## ScTiCu₄GaAl (P4/mmm), Ge atom occupying an Al lattice site (Ge_Al), sublattice concentration 1/4
LDA results
mean density of states in a window of roughly ±0.4 eV centred on E_F: 0.323 states/eV per atom

## Y₅Zn₂Bi (I4/mcm), Zr atom occupying an Y lattice site (Zr_Y) (14-fold site), sublattice concentration 1/20
r2SCAN+SOC results
mean density of states in a window of roughly ±0.4 eV centred on E_F: 0.849 states/eV per atom

## VRh (P4/mmm), Nb substituting for Rh, 1 in 16
r2SCAN+rVV10+SOC results
mean density of states in a window of roughly ±0.4 eV centred on E_F: 0.939 states/eV per atom

## Ba₃In₂Sb₄ (C2/m)
AM05 results
mean density of states in a window of roughly ±0.4 eV centred on E_F: 0.206 states/eV per atom

## TaMo₃Se₆Te₂ (P1), neutral Se vacancy (V_Se) (site 5 of 6), 24 atoms/cell
SG4 results
mean density of states in a window of roughly ±0.4 eV centred on E_F: 0.185 states/eV per atom

## Ir7Co (Fm-3m), Al substituting for Co, 1 in 4
r2SCAN results
mean density of states in a window of roughly ±0.4 eV centred on E_F: 0.798 states/eV per atom
spin polarization near the Fermi level: -6.00 %
total spin moment m_s of the cell: 10.04 Bohr magnetons
max. atomic spin moment m_s: 2.245 Bohr magnetons

## CeNi2Ge2 (I4/mmm)
PBEsol results
remark: doubtful
mean density of states in a window of roughly ±0.4 eV centred on E_F: 2.010 states/eV per atom

## TiAl₃ (C2/m), Zr atom occupying a Ti lattice site (Zr_Ti), sublattice concentration 1/9
MS-B86bl results
mean density of states in a window of roughly ±0.4 eV centred on E_F: 0.511 states/eV per atom

## ordered Sn₀.₅Ge₀.₂₅Si₀.₂₅ (Ama2), neutral Si antisite on the Ge site (Si_Ge), 32 atoms/cell
PBEsol results
mean density of states in a window of roughly ±0.4 eV centred on E_F: 0.157 states/eV per atom

## Ti₆PdIn (Pm3̄)
rVV10 results
mean density of states in a window of roughly ±0.4 eV centred on E_F: 1.381 states/eV per atom

## WAl4 (Cm), In substituting for Al (site 2 of 7), 1 in 24
r2SCAN results
mean density of states in a window of roughly ±0.4 eV centred on E_F: 0.307 states/eV per atom

## Pt₅Cu₃ (P1), neutral Pt vacancy (V_Pt) (site 1 of 5), 24 atoms/cell
HSE06 results
mean density of states in a window of roughly ±0.4 eV centred on E_F: 0.548 states/eV per atom

## Nb₃GaC₂ (P6₃/mmc), Pb atom occupying a Ga lattice site (Pb_Ga), sublattice concentration 1/8
HSE06 results
mean density of states in a window of roughly ±0.4 eV centred on E_F: 0.223 states/eV per atom

## shandite-type Ni₃In₂Se₂, Fe atom occupying a Ni lattice site (Fe_Ni), sublattice concentration 1/12
PBEsol results
mean density of states in a window of roughly ±0.4 eV centred on E_F: 0.534 states/eV per atom
spin polarization near the Fermi level: -7.91 %
total spin moment m_s of the cell: 1.925 Bohr magnetons
max. atomic spin moment m_s: 1.697 Bohr magnetons

## SrGa₆ (P4/mmm), Si atom occupying a Ga lattice site (Si_Ga) (3-fold site), sublattice concentration 1/24
HISS results
mean density of states in a window of roughly ±0.4 eV centred on E_F: 0.224 states/eV per atom

## Ag₅Al₃ (P4̄m2), neutral B interstitial (Bᵢ), 32 atoms/cell
OFR2 results
mean density of states in a window of roughly ±0.4 eV centred on E_F: 0.294 states/eV per atom

## AgTlO₂ (R3̄m), Au atom occupying an Ag lattice site (Au_Ag), 11.1% Au-doped
HSE06 results
mean density of states in a window of roughly ±0.4 eV centred on E_F: 0.084 states/eV per atom

## Zr₄Co₇Ge₆ (Im3̄m), neutral Ge antisite on the Co site (Ge_Co) (6-fold site), 34 atoms/cell
PBEsol results
mean density of states in a window of roughly ±0.4 eV centred on E_F: 0.720 states/eV per atom

## sudovikovite (PtSe₂), Pb atom occupying a Pt lattice site (Pb_Pt), sublattice concentration 1/9
HSE12s results
mean density of states in a window of roughly ±0.4 eV centred on E_F: 0.050 states/eV per atom

## HfWTi₂O₈ (P4̄m2), Nb atom occupying a W lattice site (Nb_W), sublattice concentration 1/4
r2SCAN results
mean density of states in a window of roughly ±0.4 eV centred on E_F: 0.301 states/eV per atom

## Zr3Zn3N (Fd-3m), Hf substituting for Zr, 1 in 12
r2SCAN+SOC results
mean density of states in a window of roughly ±0.4 eV centred on E_F: 0.600 states/eV per atom

## Ni₂In₂Bi (P3m1), neutral Ni antisite on the Bi site (Ni_Bi), 30 atoms/cell
AM05 results
mean density of states in a window of roughly ±0.4 eV centred on E_F: 0.511 states/eV per atom

## MgScPd₆ (P4/mmm), neutral Mg antisite on the Pd site (Mg_Pd) (next to 8 Pd and 4 Sc), 32 atoms/cell
r2SCAN+rVV10 results
mean density of states in a window of roughly ±0.4 eV centred on E_F: 0.658 states/eV per atom

## Pt2Bi3Te (P-3), Se substituting for Te, 1 in 6
HSE06 results
mean density of states in a window of roughly ±0.4 eV centred on E_F: 0.368 states/eV per atom

## Rh3Pb (Fmmm)
LDA (VWN) results
mean density of states in a window of roughly ±0.4 eV centred on E_F: 1.160 states/eV per atom

## Ta₂NbWCo₈ (P3m1)
vdW-DF-cx results
mean density of states in a window of roughly ±0.4 eV centred on E_F: 1.517 states/eV per atom
spin polarization near the Fermi level: -11.13 %
max. atomic spin moment m_s: 0.968 Bohr magnetons

## Hf₂ZrTaS₈ (C2/m)
HSEsol results
mean density of states in a window of roughly ±0.4 eV centred on E_F: 0.275 states/eV per atom

## LaRu₂GeN (Cmcm), neutral Ge vacancy (V_Ge), 30 atoms/cell
HSE06 results
mean density of states in a window of roughly ±0.4 eV centred on E_F: 0.431 states/eV per atom

## Y₂RuCo (P4/mmm), Ni atom occupying a Ru lattice site (Ni_Ru), sublattice concentration 1/8
r2SCAN results
mean density of states in a window of roughly ±0.4 eV centred on E_F: 0.572 states/eV per atom

## Y₈BTe₄Se₃ (R3̄m)
vdW-DF3-opt2 results
mean density of states in a window of roughly ±0.4 eV centred on E_F: 0.372 states/eV per atom

## Sc₄Ir₂PdZn (R3̄m), Ag atom occupying a Zn lattice site (Ag_Zn), sublattice concentration 1/4
HSE06 results
mean density of states in a window of roughly ±0.4 eV centred on E_F: 0.404 states/eV per atom

## hexagonal Pd₂Ge (P6̄2m), Pb atom occupying a Pd lattice site (Pb_Pd) (11-fold site), 8.33% Pb-doped
HSE06 results
mean density of states in a window of roughly ±0.4 eV centred on E_F: 0.260 states/eV per atom